Relaxed structures from a DFT study of these cases:
- HfCl4 adsorbed on a full inhibitor layer of (dimethylamino)trimethylsilane (bound by SiMe3(NMe2) + H* → SiC3H9* + C2H7N; 3.3 per nm²) on Si0.5Ge0.5(100), with OH on each dimer's Si and H on its Ge, on alternate sides of the row
- the reaction O-[C3H9Si]* + HfCl4 → O-HfCl3* + [C3H9Si]Cl at a full inhibitor layer of (dimethylamino)trimethylsilane (bound by SiMe3(NMe2) + H* → SiC3H9* + C2H7N; 3.3 per nm²) on Si0.5Ge0.5(100), with OH on each dimer's Si and H on its Ge, on alternate sides of the row
- HfCl4 adsorbed on a full inhibitor layer of (dimethylamino)trimethylsilane (bound by SiMe3(NMe2) + H* → SiC3H9* + C2H7N; 3.3 per nm²), less one molecule per cell, on Si0.5Ge0.5(100), with OH on each dimer's Si and H on its Ge, on alternate sides of the row
- the reaction O-H* + HfCl4 → O-HfCl3* + HCl at a full inhibitor layer of (dimethylamino)trimethylsilane (bound by SiMe3(NMe2) + H* → SiC3H9* + C2H7N; 3.3 per nm²), less one molecule per cell, on Si0.5Ge0.5(100), with OH on each dimer's Si and H on its Ge, on alternate sides of the row
- the reaction O-[C3H9Si]* + HfCl4 → O-HfCl3* + [C3H9Si]Cl at a full inhibitor layer of (dimethylamino)trimethylsilane (bound by SiMe3(NMe2) + H* → SiC3H9* + C2H7N; 3.3 per nm²), less one molecule per cell, on Si0.5Ge0.5(100), with OH on each dimer's Si and H on its Ge, on alternate sides of the row

They can include metastable forms and reference structures, such as a clean host or a free molecule. Learned potentials proposed many of the starting structures, and made any amorphous part.

A slab (C12Cl4Ge28H56HfO4Si32), relaxed in r2SCAN+rVV10 with the first 32 atoms held:
137
Lattice="11.0667 0 0 0 11.0667 0 0 0 32.5" pbc="T T F"
H 3.598 0.842 6.015
H 9.121 0.841 6.005
H 4.704 1.916 6.021
H 10.257 1.954 6.036
H 0.807 3.582 6.037
H 6.372 3.599 6.017
H 1.93 4.685 6.029
H 7.483 4.721 6.046
H 9.133 6.326 6.044
H 3.584 6.371 6
H 4.724 7.489 6.036
H 10.237 7.505 6.044
H 0.831 9.102 6.049
H 6.342 9.119 6.042
H 1.928 10.234 6.017
H 7.467 10.225 6.018
Ge 2.767 0 6.959
Ge 8.3 0 6.959
Si 0 2.767 6.959
Ge 5.533 2.767 6.959
Ge 2.767 5.533 6.959
Si 8.3 5.533 6.959
Si 0 8.3 6.959
Si 5.533 8.3 6.959
Si 1.383 1.383 8.343
Ge 6.917 1.383 8.343
Si 4.15 4.15 8.343
Ge 9.683 4.15 8.343
Si 1.383 6.917 8.343
Si 6.917 6.917 8.343
Ge 4.15 9.683 8.343
Ge 9.683 9.683 8.343
Si 2.728 2.801 9.665
Si 0.056 5.51 9.714
Ge 5.525 5.539 9.708
Ge 2.748 8.288 9.739
Si 8.261 8.316 9.678
Si 5.542 11.057 9.737
Ge 0.002 0.028 9.765
Ge 8.342 2.723 9.781
Ge 4.08 1.384 11.018
Si 6.925 4.152 11.017
Ge 9.684 6.945 10.978
Si 1.38 4.094 11.131
Si 1.4 9.696 11.083
Si 9.706 1.359 11.231
Ge 4.168 6.943 11.203
Ge 6.94 9.683 11.176
Si 8.265 5.565 12.264
Ge 5.533 2.786 12.351
Ge 0.001 8.339 12.427
Si 2.724 11.06 12.427
Si 0.055 2.682 12.559
Ge 2.746 5.493 12.565
Si 5.555 8.336 12.614
Ge 8.372 11.036 12.714
Ge 9.64 4.209 13.653
Si 7.001 6.854 13.777
Si 4.122 9.799 13.844
Ge 6.785 1.423 13.937
Ge 4.253 4.143 13.914
Ge 1.307 6.918 13.923
Si 1.374 1.219 13.97
Si 9.851 9.611 14.067
Ge 7.817 3.365 14.983
Si 10.514 5.892 15.047
Ge 3.191 2.295 15.054
Si 6.143 5.096 15.079
Ge 8.832 7.695 15.07
Ge 2.374 8.777 15.077
Si 4.882 0.544 15.176
Si 0.629 10.424 15.434
H 5.647 8.289 16.079
H 3.032 6.027 16.18
H 8.799 11.031 16.249
H 7.458 1.096 16.348
H 8.308 3.176 16.427
H 2.775 2.72 16.465
O 10.748 5.197 16.524
H 8.419 8.007 16.516
H 2.823 8.426 16.492
H 10.768 1.73 16.642
O 6.017 5.464 16.667
H 0.319 7.797 16.715
O 5.05 0.212 16.773
C 8.041 0.388 16.92
O 0.541 10.466 17.109
C 3.316 5.899 17.227
C 5.547 8.17 17.162
H 7.389 10.645 17.237
H 5.096 3.29 17.344
H 3.24 4.832 17.458
H 4.855 8.931 17.511
H 10.21 3.078 17.61
Si 5.056 6.436 17.612
H 6.526 8.385 17.601
C 10.504 2.027 17.656
H 6.736 2.785 17.688
H 2.591 6.424 17.847
C 0.128 7.599 17.769
H 2.474 0.896 18.033
C 5.712 2.718 18.042
Si 10.629 5.826 18.053
H 10.37 8.243 18.091
Si 4.953 1.035 18.217
H 8.3 4.978 18.23
Si 9.005 1.147 18.301
H 0.318 1.968 18.291
H 8.335 6.726 18.313
H 1.068 7.727 18.312
H 2.98 2.472 18.627
C 8.862 5.825 18.632
C 3.193 1.402 18.68
H 1.422 4.322 18.692
H 5.66 3.242 19
Hf 0.704 9.89 19.051
C 0.641 4.864 19.222
Cl 2.938 9.175 19.173
Cl 9.232 10.277 19.294
C 5.351 6.136 19.424
H 6.76 10.818 19.415
H 8.231 3.183 19.455
C 5.711 11.056 19.556
H 3.02 1.086 19.705
C 8.381 2.141 19.737
H 8.826 5.783 19.724
H 6.409 6.097 19.681
H 5.177 10.113 19.655
H 0.052 4.139 19.789
H 4.878 5.214 19.767
H 1.111 5.537 19.943
H 4.902 6.958 19.989
H 7.472 1.765 20.196
H 5.61 0.51 20.513
H 9.181 2.109 20.483
Cl 0.754 0.613 20.594
Cl 0.117 8.276 20.767

A slab (C9Cl3Ge28H47HfO4Si31), relaxed in r2SCAN+rVV10 with the first 32 atoms held:
123
Lattice="11.0667 0 0 0 11.0667 0 0 0 32.5" pbc="T T F"
H 3.598 0.842 6.015
H 9.121 0.841 6.005
H 4.704 1.916 6.021
H 10.257 1.954 6.036
H 0.807 3.582 6.037
H 6.372 3.599 6.017
H 1.93 4.685 6.029
H 7.483 4.721 6.046
H 9.133 6.326 6.044
H 3.584 6.371 6
H 4.724 7.489 6.036
H 10.237 7.505 6.044
H 0.831 9.102 6.049
H 6.342 9.119 6.042
H 1.928 10.234 6.017
H 7.467 10.225 6.018
Ge 2.767 0 6.959
Ge 8.3 0 6.959
Si 0 2.767 6.959
Ge 5.533 2.767 6.959
Ge 2.767 5.533 6.959
Si 8.3 5.533 6.959
Si 0 8.3 6.959
Si 5.533 8.3 6.959
Si 1.383 1.383 8.343
Ge 6.917 1.383 8.343
Si 4.15 4.15 8.343
Ge 9.683 4.15 8.343
Si 1.383 6.917 8.343
Si 6.917 6.917 8.343
Ge 4.15 9.683 8.343
Ge 9.683 9.683 8.343
Si 2.729 2.807 9.67
Si 0.049 5.516 9.699
Ge 5.536 5.532 9.731
Ge 2.756 8.279 9.736
Si 8.253 8.309 9.685
Si 5.545 11.048 9.716
Ge 0.001 0.039 9.769
Ge 8.33 2.739 9.778
Ge 4.116 1.386 10.992
Ge 9.658 6.905 10.976
Si 1.378 4.136 11.118
Si 6.939 4.149 11.067
Si 1.412 9.694 11.066
Si 9.694 1.392 11.22
Ge 4.168 6.943 11.223
Ge 6.897 9.663 11.17
Ge 5.548 2.754 12.384
Si 8.28 5.547 12.351
Ge 11.055 8.316 12.362
Si 2.782 11.052 12.376
Si 0.029 2.769 12.527
Ge 2.741 5.508 12.596
Ge 8.309 11.058 12.641
Si 5.537 8.323 12.67
Si 1.417 1.303 13.778
Ge 9.668 4.24 13.808
Ge 4.247 4.112 13.922
Si 6.98 6.825 13.852
Ge 1.287 6.972 13.932
Si 9.757 9.605 13.892
Si 4.112 9.818 13.906
Ge 6.801 1.398 13.997
Si 0.496 10.586 15.035
Ge 3.176 2.26 15.062
Ge 7.853 3.286 15.103
Si 6.136 5.005 15.13
Ge 8.806 7.761 15.091
Ge 2.249 8.899 15.079
Si 10.541 6.014 15.159
Si 4.911 0.548 15.259
H 3.035 6.056 16.004
H 5.378 8.199 16.235
H 2.618 2.679 16.422
H 8.299 3.018 16.544
H 8.371 8.163 16.508
H 2.567 8.659 16.563
O 0.153 10.918 16.635
O 5.884 5.282 16.726
O 10.898 5.533 16.685
O 5.143 0.269 16.857
C 3.145 5.87 17.076
H 2.874 4.827 17.253
C 5.351 7.999 17.311
H 10.414 8.405 17.545
Si 4.878 6.233 17.638
H 2.414 6.496 17.586
H 6.343 8.228 17.708
H 4.647 8.707 17.747
H 6.345 3.007 18.047
H 8.19 6.232 17.979
H 1.008 8.094 18.114
Si 10.648 6.051 18.24
H 2.632 1.414 18.343
H 7.467 1.673 18.333
H 3.589 2.898 18.317
C 11.018 7.89 18.297
Hf 10.659 0.018 18.433
Si 5.092 0.911 18.396
C 6.508 2.094 18.627
C 3.534 1.89 18.728
Cl 10.323 2.294 18.657
H 8.626 4.697 18.727
C 8.868 5.762 18.696
Cl 8.536 10.189 18.8
H 1.237 4.332 18.945
H 10.759 8.254 19.294
C 0.747 5.185 19.414
C 5.105 5.764 19.421
H 5.918 9.875 19.49
H 4.778 4.738 19.605
H 4.159 10.032 19.595
C 5.102 10.582 19.628
H 6.582 2.385 19.679
H 6.152 5.842 19.72
H 8.659 6.185 19.683
H 3.415 1.977 19.813
H 1.525 5.865 19.77
H 4.52 6.422 20.069
Cl 1.202 10.576 20.052
H 0.205 4.811 20.286
H 5.191 11.008 20.631

A slab (C9Cl4Ge28H48HfO4Si31), relaxed in r2SCAN+rVV10 with the first 32 atoms held:
125
Lattice="11.0667 0 0 0 11.0667 0 0 0 30" pbc="T T F"
H 3.598 0.842 6.015
H 9.121 0.841 6.005
H 4.704 1.916 6.021
H 10.257 1.954 6.036
H 0.807 3.582 6.037
H 6.372 3.599 6.017
H 1.93 4.685 6.029
H 7.483 4.721 6.046
H 9.133 6.326 6.044
H 3.584 6.371 6
H 4.724 7.489 6.036
H 10.237 7.505 6.044
H 0.831 9.102 6.049
H 6.342 9.119 6.042
H 1.928 10.234 6.017
H 7.467 10.225 6.018
Ge 2.767 0 6.959
Ge 8.3 0 6.959
Si 0 2.767 6.959
Ge 5.533 2.767 6.959
Ge 2.767 5.533 6.959
Si 8.3 5.533 6.959
Si 0 8.3 6.959
Si 5.533 8.3 6.959
Si 1.383 1.383 8.343
Ge 6.917 1.383 8.343
Si 4.15 4.15 8.343
Ge 9.683 4.15 8.343
Si 1.383 6.917 8.343
Si 6.917 6.917 8.343
Ge 4.15 9.683 8.343
Ge 9.683 9.683 8.343
Si 2.726 2.807 9.672
Si 0.055 5.51 9.698
Ge 5.539 5.526 9.729
Ge 2.755 8.276 9.742
Si 8.253 8.31 9.678
Si 5.54 11.058 9.716
Ge 0 0.044 9.766
Ge 8.331 2.738 9.788
Ge 4.11 1.393 11.001
Ge 9.662 6.904 10.957
Si 1.374 4.122 11.129
Si 6.938 4.151 11.079
Si 1.4 9.696 11.063
Si 9.714 1.402 11.23
Ge 4.16 6.913 11.219
Ge 6.903 9.677 11.153
Si 8.305 5.548 12.341
Ge 11.043 8.313 12.348
Si 2.758 -0.001 12.375
Ge 5.525 2.775 12.405
Si 0.042 2.769 12.574
Ge 2.731 5.481 12.614
Si 5.543 8.313 12.615
Ge 8.335 11.058 12.627
Si 1.415 1.276 13.847
Ge 9.676 4.267 13.844
Si 6.994 6.85 13.797
Si 4.092 9.765 13.833
Ge 1.274 6.966 13.907
Si 9.77 9.606 13.889
Ge 6.852 1.432 13.966
Ge 4.232 4.111 13.998
Si 4.962 0.485 15.099
Ge 3.227 2.189 15.132
Ge 7.812 3.354 15.105
Si 6.125 5.101 15.119
Ge 8.788 7.785 15.084
Ge 2.251 8.861 15.064
Si 0.492 10.546 15.1
Si 10.541 6.064 15.194
H 10.693 2.665 16.134
H 3.011 5.917 16.128
H 8.298 0.286 16.24
H 5.182 8.349 16.378
H 8.224 3.072 16.546
H 8.317 8.18 16.494
H 2.61 8.508 16.505
H 2.868 2.396 16.626
O 5.948 5.574 16.668
O 10.926 5.679 16.733
O 0.148 10.809 16.669
O 5.173 0.027 16.762
H 5.212 10.124 16.881
C 10.781 2.459 17.205
C 3.171 5.838 17.208
C 8.524 0.284 17.311
H 0.757 2.625 17.488
H 2.965 4.805 17.503
C 5.244 8.139 17.455
Si 10.304 0.72 17.65
Cl 5.68 2.786 17.721
H 10.174 3.199 17.726
Si 4.897 6.317 17.7
H 2.426 6.475 17.685
H 8.311 10.348 17.695
H 7.836 0.979 17.795
H 6.252 8.374 17.809
H 8.103 6.16 17.932
H 10.239 8.508 17.874
H 4.511 8.735 18.002
Si 10.559 6.073 18.311
H 0.809 8.191 18.435
Cl 2.682 10.556 18.435
H 8.557 4.59 18.575
C 8.773 5.66 18.634
C 10.83 7.897 18.56
Hf 4.479 0.993 18.68
H 0.664 4.075 19.266
C 10.663 0.434 19.449
C 0.571 5.134 19.504
C 5.21 5.878 19.472
H 1.578 5.545 19.58
H 8.51 5.99 19.643
H 10.535 8.165 19.579
H 5.051 4.816 19.663
H 10.723 10.44 19.692
H 0.528 0.906 19.764
H 6.221 6.14 19.785
H 9.847 0.866 20.039
Cl 3.258 2.429 20.074
H 4.511 6.439 20.101
Cl 5.963 10.968 20.072
H 0.116 5.205 20.497

A slab (C9Cl4Ge28H48HfO4Si31), relaxed in r2SCAN+rVV10 with the first 32 atoms held:
125
Lattice="11.0667 0 0 0 11.0667 0 0 0 30" pbc="T T F"
H 3.598 0.842 6.015
H 9.121 0.841 6.005
H 4.704 1.916 6.021
H 10.257 1.954 6.036
H 0.807 3.582 6.037
H 6.372 3.599 6.017
H 1.93 4.685 6.029
H 7.483 4.721 6.046
H 9.133 6.326 6.044
H 3.584 6.371 6
H 4.724 7.489 6.036
H 10.237 7.505 6.044
H 0.831 9.102 6.049
H 6.342 9.119 6.042
H 1.928 10.234 6.017
H 7.467 10.225 6.018
Ge 2.767 0 6.959
Ge 8.3 0 6.959
Si 0 2.767 6.959
Ge 5.533 2.767 6.959
Ge 2.767 5.533 6.959
Si 8.3 5.533 6.959
Si 0 8.3 6.959
Si 5.533 8.3 6.959
Si 1.383 1.383 8.343
Ge 6.917 1.383 8.343
Si 4.15 4.15 8.343
Ge 9.683 4.15 8.343
Si 1.383 6.917 8.343
Si 6.917 6.917 8.343
Ge 4.15 9.683 8.343
Ge 9.683 9.683 8.343
Si 2.723 2.805 9.672
Si 0.052 5.509 9.698
Ge 5.537 5.532 9.728
Ge 2.756 8.279 9.743
Si 8.252 8.307 9.679
Si 5.54 11.054 9.715
Ge 0.006 0.041 9.77
Ge 8.336 2.739 9.786
Ge 4.105 1.387 10.997
Ge 9.659 6.9 10.96
Si 1.37 4.121 11.129
Si 6.944 4.16 11.066
Si 1.41 9.698 11.075
Si 9.72 1.402 11.229
Ge 4.159 6.921 11.224
Ge 6.896 9.669 11.154
Ge 11.046 8.304 12.343
Ge 5.524 2.786 12.37
Si 8.296 5.55 12.351
Si 2.772 11.064 12.398
Si 0.045 2.765 12.583
Ge 2.726 5.483 12.607
Si 5.539 8.315 12.635
Ge 8.332 11.055 12.611
Ge 9.662 4.255 13.849
Si 6.988 6.848 13.82
Si 1.432 1.283 13.866
Ge 6.833 1.434 13.92
Ge 1.267 6.956 13.912
Si 9.767 9.602 13.87
Si 4.096 9.763 13.878
Ge 4.235 4.106 13.965
Si 4.984 0.495 15.125
Ge 3.246 2.211 15.145
Ge 7.788 3.337 15.095
Si 6.107 5.086 15.124
Ge 8.792 7.79 15.086
Ge 2.24 8.848 15.074
Si 0.487 10.535 15.081
Si 10.528 6.052 15.197
H 10.72 2.629 16.116
H 2.972 5.938 16.072
H 8.329 0.354 16.228
H 5.239 8.348 16.253
H 8.171 3.033 16.541
H 8.343 8.206 16.497
H 2.568 8.491 16.519
H 2.879 2.546 16.6
O 0.098 10.77 16.649
O 5.9 5.49 16.687
O 10.889 5.645 16.736
H 6.41 0.013 16.837
O 5.448 0.157 16.762
C 3.137 5.835 17.148
C 10.775 2.447 17.193
C 8.516 0.311 17.308
C 5.245 8.126 17.325
H 2.964 4.788 17.41
H 0.733 2.653 17.511
Si 10.315 0.708 17.643
H 2.376 6.436 17.646
H 10.124 3.178 17.671
Si 4.854 6.341 17.652
H 6.243 8.359 17.708
H 8.298 10.37 17.674
H 7.874 1.033 17.817
H 4.535 8.798 17.805
H 10.42 8.486 17.866
H 8.095 6.316 17.979
Cl 2.742 10.868 18.046
Cl 5.766 2.839 18.144
Si 10.546 6.04 18.318
H 8.457 4.687 18.526
H 0.935 8.069 18.511
C 8.74 5.736 18.642
C 10.935 7.842 18.583
Hf 4.675 0.874 18.813
H 1.558 5.031 19.291
C 10.672 0.395 19.435
H 0.17 3.972 19.537
C 0.489 5.014 19.501
C 5.112 5.976 19.453
H 10.607 8.132 19.586
H 0.583 0.777 19.732
H 4.778 4.976 19.735
H 8.506 6.025 19.671
H 6.159 6.078 19.738
H 10.637 10.399 19.676
Cl 6.142 10.523 19.913
H 9.913 0.898 20.042
H 4.538 6.701 20.039
H 0.348 5.43 20.504
Cl 3.583 1.897 20.609

A slab (C9Cl4Ge28H48HfO4Si31), relaxed in r2SCAN+rVV10 with the first 32 atoms held:
125
Lattice="11.0667 0 0 0 11.0667 0 0 0 30" pbc="T T F"
H 3.598 0.842 6.015
H 9.121 0.841 6.005
H 4.704 1.916 6.021
H 10.257 1.954 6.036
H 0.807 3.582 6.037
H 6.372 3.599 6.017
H 1.93 4.685 6.029
H 7.483 4.721 6.046
H 9.133 6.326 6.044
H 3.584 6.371 6
H 4.724 7.489 6.036
H 10.237 7.505 6.044
H 0.831 9.102 6.049
H 6.342 9.119 6.042
H 1.928 10.234 6.017
H 7.467 10.225 6.018
Ge 2.767 0 6.959
Ge 8.3 0 6.959
Si 0 2.767 6.959
Ge 5.533 2.767 6.959
Ge 2.767 5.533 6.959
Si 8.3 5.533 6.959
Si 0 8.3 6.959
Si 5.533 8.3 6.959
Si 1.383 1.383 8.343
Ge 6.917 1.383 8.343
Si 4.15 4.15 8.343
Ge 9.683 4.15 8.343
Si 1.383 6.917 8.343
Si 6.917 6.917 8.343
Ge 4.15 9.683 8.343
Ge 9.683 9.683 8.343
Si 2.725 2.807 9.672
Si 0.053 5.511 9.7
Ge 5.538 5.527 9.73
Ge 2.755 8.276 9.742
Si 8.255 8.308 9.68
Si 5.542 11.055 9.716
Ge 0.001 0.042 9.769
Ge 8.332 2.739 9.788
Ge 4.109 1.391 10.998
Ge 9.663 6.905 10.966
Si 1.373 4.124 11.131
Si 6.938 4.152 11.078
Si 1.402 9.694 11.067
Si 9.714 1.402 11.232
Ge 4.158 6.915 11.224
Ge 6.904 9.675 11.157
Si 8.299 5.549 12.349
Ge 5.524 2.774 12.398
Ge 11.046 8.312 12.36
Si 2.762 11.063 12.378
Si 0.042 2.768 12.576
Ge 2.728 5.481 12.621
Si 5.542 8.314 12.623
Ge 8.334 11.057 12.631
Si 1.425 1.279 13.844
Ge 9.671 4.262 13.847
Si 6.989 6.849 13.811
Si 4.096 9.771 13.847
Ge 1.271 6.961 13.927
Si 9.774 9.61 13.9
Ge 6.838 1.428 13.962
Ge 4.231 4.101 13.991
Si 4.966 0.484 15.136
Ge 3.223 2.193 15.144
Ge 7.806 3.342 15.101
Si 6.123 5.085 15.122
Ge 8.787 7.789 15.09
Ge 2.253 8.863 15.074
Si 0.504 10.551 15.106
Si 10.526 6.056 15.207
H 8.387 0.297 16.108
H 10.746 2.672 16.133
H 3.008 5.992 16.084
H 5.168 8.288 16.342
H 8.194 3.068 16.55
H 8.329 8.189 16.502
H 2.603 8.535 16.525
H 2.808 2.472 16.598
O 5.949 5.517 16.687
O 10.873 5.65 16.748
O 0.19 10.823 16.683
O 5.251 11.059 16.776
H 5.32 10.087 16.857
C 3.167 5.809 17.15
C 8.546 0.289 17.191
C 10.773 2.478 17.209
H 2.99 4.745 17.332
C 5.226 8.094 17.42
Si 10.301 0.732 17.625
H 7.829 0.981 17.634
H 0.723 2.681 17.556
H 8.314 10.351 17.555
H 10.111 3.203 17.68
Si 4.88 6.277 17.688
H 2.406 6.374 17.688
Cl 5.62 2.75 17.813
H 6.228 8.339 17.782
H 10.433 8.504 17.924
H 4.485 8.697 17.95
H 8.129 6.471 18.09
Si 10.568 6.058 18.335
H 1.003 8.062 18.388
H 8.425 4.788 18.51
Cl 2.73 10.705 18.478
C 11.015 7.849 18.578
C 8.758 5.814 18.693
Hf 4.711 0.838 18.833
H 1.523 4.828 19.17
C 10.573 0.432 19.437
C 0.495 4.986 19.493
C 5.151 5.848 19.468
H 0.038 4.006 19.639
H 10.805 8.14 19.611
H 4.876 4.815 19.686
H 8.567 6.039 19.747
H 10.522 10.439 19.689
H 0.465 0.818 19.785
H 6.189 5.995 19.768
Cl 6.283 10.563 19.885
H 9.78 0.942 19.993
H 4.529 6.499 20.09
H 0.531 5.475 20.471
Cl 3.864 2.056 20.64

A slab (C9Ge28H48O4Si31), relaxed in r2SCAN+rVV10 with the first 32 atoms held:
120
Lattice="11.0667 0 0 0 11.0667 0 0 0 27.5" pbc="T T F"
H 3.598 0.842 6.015
H 9.121 0.841 6.005
H 4.704 1.916 6.021
H 10.257 1.954 6.036
H 0.807 3.582 6.037
H 6.372 3.599 6.016
H 1.93 4.685 6.029
H 7.483 4.721 6.046
H 9.133 6.326 6.044
H 3.584 6.371 6
H 4.724 7.489 6.036
H 10.237 7.505 6.044
H 0.831 9.102 6.049
H 6.342 9.119 6.042
H 1.928 10.234 6.016
H 7.467 10.225 6.018
Ge 2.767 0 6.959
Ge 8.3 0 6.959
Si 0 2.767 6.959
Ge 5.533 2.767 6.959
Ge 2.767 5.533 6.959
Si 8.3 5.533 6.959
Si 0 8.3 6.959
Si 5.533 8.3 6.959
Si 1.383 1.383 8.343
Ge 6.917 1.383 8.343
Si 4.15 4.15 8.343
Ge 9.683 4.15 8.343
Si 1.383 6.917 8.343
Si 6.917 6.917 8.343
Ge 4.15 9.683 8.343
Ge 9.683 9.683 8.343
Si 2.72 2.811 9.672
Si 0.048 5.514 9.703
Ge 5.537 5.529 9.724
Ge 2.753 8.276 9.742
Si 8.259 8.303 9.683
Si 5.544 11.052 9.713
Ge 0.004 0.042 9.764
Ge 8.336 2.739 9.787
Ge 4.108 1.389 10.983
Ge 9.663 6.903 10.987
Si 1.363 4.128 11.135
Si 6.942 4.159 11.066
Si 1.399 9.695 11.067
Si 9.727 1.405 11.228
Ge 4.154 6.909 11.218
Ge 6.908 9.668 11.153
Ge 5.524 2.781 12.365
Si 8.289 5.544 12.367
Ge 11.053 8.316 12.377
Si 2.764 11.063 12.366
Si 0.043 2.771 12.592
Ge 2.718 5.484 12.621
Si 5.538 8.304 12.61
Ge 8.348 11.059 12.611
Si 1.452 1.289 13.848
Si 6.971 6.847 13.824
Si 4.102 9.767 13.814
Ge 6.834 1.421 13.902
Ge 9.655 4.256 13.879
Si 9.775 9.624 13.908
Ge 4.216 4.08 13.962
Ge 1.275 6.967 13.953
Si 5.03 0.424 15.11
Ge 3.29 2.148 15.142
Ge 7.758 3.327 15.101
Si 6.074 5.077 15.114
Ge 8.763 7.809 15.093
Ge 2.285 8.874 15.082
Si 0.53 10.557 15.09
Si 10.506 6.075 15.216
H 10.66 2.624 16.093
H 3.048 6.096 16.065
H 8.359 0.364 16.543
H 8.29 8.212 16.502
H 2.663 8.611 16.547
H 2.91 2.458 16.601
H 8.066 3.013 16.574
O 5.403 10.989 16.646
O 5.844 5.448 16.686
O 0.248 10.84 16.681
O 10.838 5.687 16.771
H 6.28 0.14 16.979
C 3.063 5.791 17.115
C 10.798 2.511 17.172
H 2.716 4.756 17.158
H 5.168 8.382 17.291
H 0.753 2.819 17.404
C 8.675 0.31 17.591
H 2.331 6.414 17.629
Si 10.489 0.762 17.708
H 10.117 3.215 17.65
Si 4.772 5.987 17.823
H 10.315 8.534 17.869
H 8.498 10.359 17.949
H 8.019 6.294 17.954
H 8.06 1.001 18.175
C 5.176 7.764 18.192
Si 10.47 6.097 18.335
H 8.431 4.691 18.544
H 0.839 8.131 18.498
C 8.666 5.754 18.648
H 6.168 7.852 18.644
C 10.841 7.905 18.591
H 4.455 8.202 18.888
H 4.767 3.873 19.098
C 4.973 4.92 19.336
H 1.492 5.138 19.32
C 0.069 0.492 19.429
H 1.141 0.7 19.466
H 0.133 4.037 19.538
C 0.423 5.088 19.528
H 10.523 8.209 19.592
H 5.987 4.984 19.735
H 8.396 6.056 19.664
H 10.981 10.533 19.766
H 10.641 1.16 20.139
H 4.282 5.225 20.127
H 0.264 5.482 20.536

A slab (C9Ge28H48O4Si31), relaxed in r2SCAN+rVV10 with the first 32 atoms held:
120
Lattice="11.0667 0 0 0 11.0667 0 0 0 27.5" pbc="T T F"
H 3.598 0.842 6.015
H 9.121 0.841 6.005
H 4.704 1.916 6.021
H 10.257 1.954 6.036
H 0.807 3.582 6.037
H 6.372 3.599 6.016
H 1.93 4.685 6.029
H 7.483 4.721 6.046
H 9.133 6.326 6.044
H 3.584 6.371 6
H 4.724 7.489 6.036
H 10.237 7.505 6.044
H 0.831 9.102 6.049
H 6.342 9.119 6.042
H 1.928 10.234 6.016
H 7.467 10.225 6.018
Ge 2.767 0 6.959
Ge 8.3 0 6.959
Si 0 2.767 6.959
Ge 5.533 2.767 6.959
Ge 2.767 5.533 6.959
Si 8.3 5.533 6.959
Si 0 8.3 6.959
Si 5.533 8.3 6.959
Si 1.383 1.383 8.343
Ge 6.917 1.383 8.343
Si 4.15 4.15 8.343
Ge 9.683 4.15 8.343
Si 1.383 6.917 8.343
Si 6.917 6.917 8.343
Ge 4.15 9.683 8.343
Ge 9.683 9.683 8.343
Si 2.72 2.81 9.671
Si 0.048 5.514 9.703
Ge 5.539 5.528 9.726
Ge 2.754 8.277 9.741
Si 8.258 8.302 9.683
Si 5.545 11.05 9.713
Ge 0.003 0.044 9.764
Ge 8.336 2.74 9.786
Ge 4.109 1.389 10.982
Ge 9.659 6.901 10.987
Si 1.364 4.128 11.132
Si 6.943 4.158 11.07
Si 1.401 9.698 11.065
Si 9.723 1.405 11.228
Ge 4.158 6.913 11.218
Ge 6.907 9.666 11.155
Ge 5.531 2.771 12.366
Si 8.289 5.541 12.375
Ge 11.05 8.319 12.369
Si 2.766 11.065 12.367
Si 0.04 2.773 12.587
Ge 2.723 5.486 12.612
Si 5.54 8.303 12.62
Ge 8.341 11.06 12.612
Si 1.448 1.294 13.84
Si 6.971 6.84 13.841
Si 4.103 9.771 13.823
Ge 6.825 1.408 13.918
Ge 9.657 4.251 13.884
Ge 1.273 6.965 13.936
Si 9.773 9.626 13.901
Ge 4.224 4.084 13.95
Si 4.995 0.451 15.131
Ge 3.272 2.174 15.133
Ge 7.771 3.302 15.109
Si 6.089 5.046 15.12
Ge 8.778 7.806 15.09
Ge 2.269 8.877 15.064
Si 0.523 10.566 15.082
Si 10.52 6.071 15.213
H 10.584 2.598 16.094
H 2.997 6.01 16.056
H 8.324 8.218 16.503
H 2.623 8.614 16.534
H 2.898 2.488 16.591
H 8.077 2.992 16.58
H 5.227 8.287 16.554
O 5.307 0.107 16.72
O 5.846 5.371 16.708
O 0.255 10.842 16.671
H 8.305 0.324 16.773
O 10.877 5.701 16.767
H 5.602 10.284 16.942
C 3.085 5.845 17.134
C 10.796 2.507 17.163
H 0.761 2.832 17.316
H 2.793 4.81 17.33
H 2.356 6.498 17.611
C 5.266 7.985 17.608
Si 10.545 0.762 17.744
H 10.14 3.212 17.672
Si 4.816 6.173 17.718
C 8.745 0.277 17.773
H 8.067 6.248 17.938
H 10.313 8.557 17.857
H 6.283 8.149 17.976
H 8.626 10.321 18.141
H 4.578 8.619 18.173
Si 10.519 6.122 18.33
H 8.152 0.935 18.414
H 0.856 8.178 18.451
H 8.499 4.691 18.625
C 10.863 7.937 18.569
C 8.722 5.76 18.663
C 0.276 0.53 19.408
H 1.342 0.765 19.354
H 0.414 4.069 19.38
C 5.05 5.525 19.443
H 4.846 4.452 19.478
C 0.499 5.146 19.526
H 1.556 5.41 19.471
H 10.564 8.242 19.576
H 8.45 6.121 19.659
H 6.066 5.687 19.805
H 0.176 10.572 19.769
H 4.362 6.018 20.134
H 10.892 1.194 20.151
H 0.158 5.369 20.542
